DFT results

AlLaAg$_{2}$ (R$\bar{3}$m) by GGA-PBEsol => formation energy from the elements -0.29 eV/atom
Ca$_{2}$Si$_{3}$ (C2/m) by GGA-PBEsol => formation energy from the elements -0.18 eV/atom
CsIn$_{2}$ (Imma) by LDA => formation energy from the elements -0.17 eV/atom
1T-GeTe$_{2}$ (P$\bar{3}$m1) by RPA@PBEsol (remark: doubtful: it includes the strain energy of another functional's geometry) => formation energy from the elements 0.11 eV/atom
Ag2GeCdCl6 (R3) by MS1 => formation energy from the elements -0.70 eV/atom
CsAgMgTe$_{2}$ (I$\bar{4}$m2) by GGA-PBEsol => formation energy from the elements -0.79 eV/atom
ScInN2 (P3m1) by PET-OMat-S (machine-learned potential) => formation energy from the elements -0.83 eV/atom
LaAlSb$_{2}$S$_{6}$ (R3m) by HSE06+D3(BJ) => formation energy from the elements -0.97 eV/atom
Al$_{4}$Ge (I4/m) by mBEEF => formation energy from the elements 0.06 eV/atom
In$_{5}$GaSb$_{6}$ (P3m1) by PET-MAD-S 1.6 (machine-learned potential) => formation energy from the elements -0.22 eV/atom
MgY$_{3}$N (Pm$\bar{3}$m) by HSE06 => formation energy from the elements -0.80 eV/atom
Ca3Cd6BiSb2 (C2/m) by TM (remark: doubtful: it includes the strain energy of another functional's geometry) => formation energy from the elements -0.39 eV/atom
TiMoGe$_{4}$ (Cmmm) by r²SCAN => formation energy from the elements -0.17 eV/atom
MgAgZn (P-6m2) by PET-MAD-S 1.6 (machine-learned potential) => formation energy from the elements -0.15 eV/atom
Pd$_{2}$CuAl$_{4}$ (P4/mmm) by GGA-PBEsol => formation energy from the elements -0.59 eV/atom
SnTe2 (P-3m1) by MACE-MPA-0 (machine-learned potential) (remark: doubtful: it includes the strain energy of another functional's geometry) => formation energy from the elements -0.14 eV/atom
ordered NiGa$_{0.5}$Al$_{0.5}$ (P6$_{3}$/mmc) by MACE-MPA-0 (machine-learned potential) => formation energy from the elements -0.48 eV/atom
Zr$_{2}$SnPtSe$_{8}$ (P3m1) by HSE06+D3(BJ) => formation energy from the elements -0.99 eV/atom
GaAl$_{2}$P$_{3}$ (Imm2) by PET-MAD-S 1.6 (machine-learned potential) => formation energy from the elements -0.66 eV/atom
CuNiSb (F$\bar{4}$3m) by LDA => formation energy from the elements -0.10 eV/atom
Mn$_{6}$SSe$_{2}$Te$_{3}$ (Pm) by BEEF-vdW (remark: not the ground state; doubtful: it includes the strain energy of another functional's geometry) => formation energy from the elements -0.34 eV/atom
Cd$_{6}$SSe$_{5}$ (P3m1) by PET-OMat-S (machine-learned potential) => formation energy from the elements -0.62 eV/atom
TiCuPt (P6$_{3}$/mmc) by GGA-PBEsol => formation energy from the elements -0.56 eV/atom
YMoPb (P4/nmm) by SevenNet-l3i5 (machine-learned potential) (remark: doubtful: it relaxed to a cell whose proportions differ from the given one's by over 8%) => formation energy from the elements 0.06 eV/atom
La$_{2}$SH$_{4}$ (R$\bar{3}$m) by TM => formation energy from the elements -1.15 eV/atom
KC (Immm) by MS1 => formation energy from the elements 0.15 eV/atom
VZrS3Te (P3m1) by OFR2 (remark: doubtful: it includes the strain energy of another functional's geometry) => formation energy from the elements -1.19 eV/atom
LaSc$_{3}$O$_{6}$ (R$\bar{3}$) by GGA-PBEsol => formation energy from the elements -3.48 eV/atom
Ga$_{2}$SiS (I$\bar{4}$2d) by GGA-PBEsol => formation energy from the elements -0.27 eV/atom
AuAgIn (P4/nmm) by optB88-vdW (remark: doubtful: it includes the strain energy of another functional's geometry) => formation energy from the elements -0.07 eV/atom
Y$_{2}$InP (R$\bar{3}$m) by AM05 (remark: doubtful: it includes the strain energy of another functional's geometry) => formation energy from the elements -1.02 eV/atom
ordered PtI$_{0.5}$Br$_{1.5}$ (P1) by GGA-PBEsol => formation energy from the elements -0.34 eV/atom